Simulation summary

crystal  symmetry  system  theory  remark  surface energy [J/m2]
(112̄0) ordered ZnS₀.₅Se₀.₅ surface  R3m  thickness t = 7.8 Å  CHGNet 0.3.0 (machine-learned potential)  -  0.3
LaSbTe  P4/nmm  (100) surface, 4.4 Å film  MACE-MPA-0 (machine-learned potential)  -  0.5
(112̄0) InGa₄As₄Sb surface  R3m  thickness t = 4.1 Å  DFT-PBEsol  -  0.5
(101̄0) wurtzite aluminum nitride surface  P6₃mc  thickness t = 10.8 Å  DFT-r2SCAN  doubtful: it includes the strain energy of another functional's geometry  2.4